Relaxed structures from a DFT study of CoCp2 adsorbed on bare Rh(111)

They can include metastable forms and reference structures, such as a clean host or a free molecule. Learned potentials proposed many of the starting structures, and made any amorphous part.

A slab (C10CoH10Rh64, net moment 6.6 μB), relaxed in r2SCAN+rVV10 with the first 32 atoms held:
85
Lattice="10.7142 0 0 -5.3571 9.2788 0 0 0 27" pbc="T T F"
Rh 0 1.546 5
Rh 2.679 1.546 5
Rh 5.357 1.546 5
Rh 8.036 1.546 5
Rh -1.339 3.866 5
Rh 1.339 3.866 5
Rh 4.018 3.866 5
Rh 6.696 3.866 5
Rh -2.679 6.186 5
Rh 0 6.186 5
Rh 2.679 6.186 5
Rh 5.357 6.186 5
Rh -4.018 8.506 5
Rh -1.339 8.506 5
Rh 1.339 8.506 5
Rh 4.018 8.506 5
Rh 1.339 0.773 7.187
Rh 4.018 0.773 7.187
Rh 6.696 0.773 7.187
Rh 9.375 0.773 7.187
Rh 0 3.093 7.187
Rh 2.679 3.093 7.187
Rh 5.357 3.093 7.187
Rh 8.036 3.093 7.187
Rh -1.339 5.413 7.187
Rh 1.339 5.413 7.187
Rh 4.018 5.413 7.187
Rh 6.696 5.413 7.187
Rh -2.679 7.732 7.187
Rh 0 7.732 7.187
Rh 2.679 7.732 7.187
Rh 5.357 7.732 7.187
Rh 6.678 2.321 9.318
Rh -2.667 4.634 9.336
Rh 5.341 4.635 9.345
Rh -4.024 6.977 9.338
Rh -1.338 6.962 9.337
Rh 1.34 6.971 9.343
Rh 4.012 6.969 9.343
Rh 0.003 9.277 9.344
Rh 2.67 0.018 9.363
Rh 10.701 0.01 9.381
Rh 1.334 2.318 9.361
Rh 3.998 2.307 9.352
Rh 9.378 2.307 9.356
Rh 0.015 4.629 9.365
Rh 2.664 4.642 9.359
Rh 2.682 9.277 9.364
Rh 5.37 1.547 11.48
Rh 7.987 1.588 11.493
Rh -1.373 3.899 11.496
Rh 4.045 3.869 11.475
Rh 6.693 3.872 11.487
Rh -2.68 6.184 11.493
Rh -0.019 6.203 11.484
Rh 2.686 6.166 11.464
Rh 5.383 6.173 11.484
Rh -4.011 8.463 11.49
Rh -1.334 8.49 11.487
Rh -0.025 1.545 11.597
Rh 1.322 8.529 11.619
Rh 2.692 1.52 11.661
Rh 1.329 3.886 11.669
Rh 4.01 8.445 11.682
Co 9.153 0.945 13.483
C 1.851 1.261 13.638
C 0.497 1.885 13.623
H 3.213 6.568 13.552
C 3.148 7.669 13.582
C 2.842 2.294 13.67
C 0.739 3.355 13.653
C 2.15 3.593 13.67
C 1.816 8.329 13.65
H 0.955 7.709 13.931
H 2.009 0.258 14.019
H 3.846 2.174 14.059
H 0.002 4.041 14.055
H 2.616 4.487 14.065
C 7.406 0.237 14.504
H -0.133 1.544 14.491
C 4.019 8.355 14.526
H 6.622 0.932 14.775
H 5.007 8.004 14.794
C 8.627 0.083 15.211
H 8.941 0.635 16.088

A slab (Rh64, net moment 0.7 μB), relaxed in r2SCAN+rVV10 with the first 32 atoms held:
64
Lattice="10.7142 0 0 -5.3571 9.2788 0 0 0 23" pbc="T T F"
Rh 0 1.546 5
Rh 2.679 1.546 5
Rh 5.357 1.546 5
Rh 8.036 1.546 5
Rh -1.339 3.866 5
Rh 1.339 3.866 5
Rh 4.018 3.866 5
Rh 6.696 3.866 5
Rh -2.679 6.186 5
Rh 0 6.186 5
Rh 2.679 6.186 5
Rh 5.357 6.186 5
Rh -4.018 8.506 5
Rh -1.339 8.506 5
Rh 1.339 8.506 5
Rh 4.018 8.506 5
Rh 1.339 0.773 7.187
Rh 4.018 0.773 7.187
Rh 6.696 0.773 7.187
Rh 9.375 0.773 7.187
Rh 0 3.093 7.187
Rh 2.679 3.093 7.187
Rh 5.357 3.093 7.187
Rh 8.036 3.093 7.187
Rh -1.339 5.413 7.187
Rh 1.339 5.413 7.187
Rh 4.018 5.413 7.187
Rh 6.696 5.413 7.187
Rh -2.679 7.732 7.187
Rh 0 7.732 7.187
Rh 2.679 7.732 7.187
Rh 5.357 7.732 7.187
Rh 2.672 0.004 9.348
Rh 5.351 0.004 9.348
Rh 8.029 0.004 9.348
Rh 10.708 0.004 9.348
Rh 1.333 2.323 9.348
Rh 4.012 2.323 9.348
Rh 6.69 2.323 9.348
Rh 9.369 2.323 9.348
Rh -0.006 4.643 9.348
Rh 2.672 4.643 9.348
Rh 5.351 4.643 9.348
Rh 8.029 4.643 9.348
Rh -1.346 6.963 9.348
Rh 1.333 6.963 9.348
Rh 4.012 6.963 9.348
Rh 6.69 6.963 9.348
Rh -0.007 1.551 11.509
Rh 2.671 1.551 11.509
Rh 5.35 1.551 11.509
Rh 8.028 1.551 11.509
Rh -1.347 3.87 11.509
Rh 1.332 3.87 11.508
Rh 4.01 3.87 11.509
Rh 6.689 3.87 11.509
Rh -2.686 6.19 11.509
Rh -0.007 6.19 11.509
Rh 2.671 6.19 11.509
Rh 5.35 6.19 11.509
Rh -4.025 8.51 11.509
Rh -1.347 8.51 11.509
Rh 1.332 8.51 11.509
Rh 4.011 8.51 11.508

A slab (C10CoH10Rh64, net moment 1.4 μB), relaxed in rev-vdW-DF2 with the first 32 atoms held:
85
Lattice="10.7806 0 0 -5.3903 9.3363 0 0 0 27.1674" pbc="T T F"
Rh 0 1.556 5.031
Rh 2.696 1.556 5.031
Rh 5.39 1.556 5.031
Rh 8.086 1.556 5.031
Rh -1.347 3.89 5.031
Rh 1.347 3.89 5.031
Rh 4.043 3.89 5.031
Rh 6.737 3.89 5.031
Rh -2.696 6.224 5.031
Rh 0 6.224 5.031
Rh 2.696 6.224 5.031
Rh 5.39 6.224 5.031
Rh -4.043 8.559 5.031
Rh -1.347 8.559 5.031
Rh 1.347 8.559 5.031
Rh 4.043 8.559 5.031
Rh 1.347 0.778 7.232
Rh 4.043 0.778 7.232
Rh 6.737 0.778 7.232
Rh 9.433 0.778 7.232
Rh 0 3.112 7.232
Rh 2.696 3.112 7.232
Rh 5.39 3.112 7.232
Rh 8.086 3.112 7.232
Rh -1.347 5.447 7.232
Rh 1.347 5.447 7.232
Rh 4.043 5.447 7.232
Rh 6.738 5.447 7.232
Rh -2.696 7.78 7.232
Rh 0 7.78 7.232
Rh 2.696 7.78 7.232
Rh 5.39 7.78 7.232
Rh 2.686 0.021 9.415
Rh 5.391 0 9.397
Rh 8.089 0 9.42
Rh 10.77 0.011 9.428
Rh 1.345 2.334 9.415
Rh 4.026 2.323 9.403
Rh 6.729 2.332 9.38
Rh 9.434 2.322 9.413
Rh -2.685 4.663 9.387
Rh 0.014 4.656 9.418
Rh 2.681 4.673 9.407
Rh 5.373 4.665 9.395
Rh -4.048 7.02 9.388
Rh -1.347 7.005 9.388
Rh 1.348 7.013 9.396
Rh 4.038 7.023 9.407
Rh 5.4 1.557 11.546
Rh 4.068 3.895 11.536
Rh 6.731 3.896 11.55
Rh -0.022 6.242 11.55
Rh 2.697 6.205 11.529
Rh -0.028 1.553 11.648
Rh 8.032 1.584 11.586
Rh -1.388 3.921 11.561
Rh -2.7 6.221 11.554
Rh 5.414 6.211 11.551
Rh -4.037 8.513 11.553
Rh -1.345 8.544 11.551
Rh 2.708 1.529 11.722
Rh 1.335 3.912 11.72
Rh 1.33 8.575 11.657
Rh 4.033 8.502 11.769
Co 9.293 0.997 13.554
C 1.856 1.281 13.71
C 0.5 1.91 13.68
C 2.852 2.315 13.744
C 0.746 3.385 13.713
C 2.163 3.619 13.738
H 3.245 6.694 13.695
C 3.181 7.801 13.68
C 1.839 8.461 13.689
H 0.982 7.85 14.03
H 2.01 0.272 14.099
H 3.859 2.194 14.146
H 0.004 4.074 14.121
H 2.63 4.519 14.139
C 7.459 0.376 14.466
H -0.144 1.578 14.568
C 4.027 8.54 14.62
H 6.666 1.094 14.671
H 5.003 8.183 14.952
C 8.641 0.238 15.252
H 8.899 0.796 16.153

A slab (C10CoH10Rh64, net moment 0.2 μB), relaxed in vdW-DF2 with the first 32 atoms held:
85
Lattice="11.1738 0 0 -5.5869 9.6768 0 0 0 28.1583" pbc="T T F"
Rh 0 1.612 5.215
Rh 2.794 1.612 5.215
Rh 5.587 1.612 5.215
Rh 8.381 1.612 5.215
Rh -1.396 4.032 5.215
Rh 1.396 4.032 5.215
Rh 4.19 4.032 5.215
Rh 6.983 4.032 5.215
Rh -2.794 6.451 5.215
Rh 0 6.451 5.215
Rh 2.794 6.451 5.215
Rh 5.587 6.451 5.215
Rh -4.19 8.871 5.215
Rh -1.396 8.871 5.215
Rh 1.396 8.871 5.215
Rh 4.19 8.871 5.215
Rh 1.396 0.806 7.495
Rh 4.19 0.806 7.495
Rh 6.983 0.806 7.495
Rh 9.777 0.806 7.495
Rh 0 3.226 7.495
Rh 2.794 3.226 7.495
Rh 5.587 3.226 7.495
Rh 8.381 3.226 7.495
Rh -1.396 5.645 7.495
Rh 1.396 5.645 7.495
Rh 4.19 5.645 7.495
Rh 6.983 5.645 7.495
Rh -2.794 8.064 7.495
Rh 0 8.064 7.495
Rh 2.794 8.064 7.495
Rh 5.587 8.064 7.495
Rh 5.584 0.014 9.723
Rh 8.382 0.008 9.737
Rh 6.984 2.41 9.743
Rh -2.782 4.83 9.726
Rh 5.573 4.837 9.734
Rh -4.196 7.277 9.726
Rh -1.4 7.26 9.73
Rh 1.405 7.257 9.73
Rh 4.177 7.273 9.742
Rh -0.009 0.027 9.755
Rh 2.782 0.03 9.762
Rh -1.379 2.402 9.761
Rh 1.39 2.421 9.756
Rh 4.167 2.413 9.754
Rh 0.017 4.82 9.762
Rh 2.775 4.829 9.756
Rh 4.235 4.066 11.947
Rh 5.585 1.617 11.971
Rh 8.361 1.645 12.046
Rh 6.981 4.035 11.981
Rh -1.454 4.056 11.965
Rh -2.805 6.452 11.977
Rh -0.02 6.466 11.98
Rh 2.79 6.466 11.971
Rh 5.585 6.455 11.984
Rh -4.197 8.832 11.962
Rh 1.305 8.831 11.975
Rh 4.223 8.847 12.045
Rh -1.403 8.859 11.978
Rh -0.001 1.624 12.084
Rh 2.816 1.605 12.177
Rh 1.395 4.071 12.182
Co 2.632 9.562 13.857
C 0.552 1.964 14.208
C 1.897 1.368 14.295
C 2.867 2.416 14.333
C 0.746 3.424 14.294
C 2.147 3.701 14.334
H 2.074 0.348 14.603
H -0.029 4.107 14.614
H -0.295 1.491 14.683
H 3.885 2.311 14.678
H 2.593 4.624 14.677
H 0.477 8.299 15.289
H 6.329 1.3 15.518
H 2.938 7.201 15.485
C 1.398 8.833 15.459
C 7.125 0.575 15.577
C 2.702 8.25 15.559
C 3.649 9.311 15.744
C 8.517 0.87 15.755
H 4.716 9.189 15.842
H 8.938 1.857 15.865

A slab (Rh64), relaxed in rev-vdW-DF2 with the first 32 atoms held:
64
Lattice="10.7806 0 0 -5.3903 9.3363 0 0 0 27.1674" pbc="T T F"
Rh 0 1.556 5.031
Rh 2.696 1.556 5.031
Rh 5.39 1.556 5.031
Rh 8.086 1.556 5.031
Rh -1.347 3.89 5.031
Rh 1.347 3.89 5.031
Rh 4.043 3.89 5.031
Rh 6.737 3.89 5.031
Rh -2.696 6.224 5.031
Rh 0 6.224 5.031
Rh 2.696 6.224 5.031
Rh 5.39 6.224 5.031
Rh -4.043 8.559 5.031
Rh -1.347 8.559 5.031
Rh 1.347 8.559 5.031
Rh 4.043 8.559 5.031
Rh 1.347 0.778 7.232
Rh 4.043 0.778 7.232
Rh 6.737 0.778 7.232
Rh 9.433 0.778 7.232
Rh 0 3.112 7.232
Rh 2.696 3.112 7.232
Rh 5.39 3.112 7.232
Rh 8.086 3.112 7.232
Rh -1.347 5.447 7.232
Rh 1.347 5.447 7.232
Rh 4.043 5.447 7.232
Rh 6.738 5.447 7.232
Rh -2.696 7.78 7.232
Rh 0 7.78 7.232
Rh 2.696 7.78 7.232
Rh 5.39 7.78 7.232
Rh 2.689 0.003 9.4
Rh 5.385 0.003 9.4
Rh 8.08 0.003 9.4
Rh 10.775 0.003 9.4
Rh 1.342 2.337 9.4
Rh 4.037 2.337 9.4
Rh 6.732 2.337 9.399
Rh 9.427 2.337 9.4
Rh -0.006 4.671 9.4
Rh 2.689 4.671 9.4
Rh 5.385 4.671 9.399
Rh 8.08 4.672 9.399
Rh -1.353 7.006 9.4
Rh 1.342 7.006 9.4
Rh 4.037 7.006 9.4
Rh 6.732 7.006 9.4
Rh -0.008 1.56 11.567
Rh 2.688 1.56 11.566
Rh 5.383 1.56 11.567
Rh 8.078 1.56 11.567
Rh -1.355 3.895 11.567
Rh 1.34 3.894 11.566
Rh 4.035 3.895 11.566
Rh 6.73 3.894 11.566
Rh -2.703 6.229 11.567
Rh -0.008 6.229 11.567
Rh 2.687 6.229 11.567
Rh 5.383 6.229 11.567
Rh -4.051 8.563 11.567
Rh -1.355 8.563 11.567
Rh 1.34 8.563 11.567
Rh 4.035 8.563 11.566
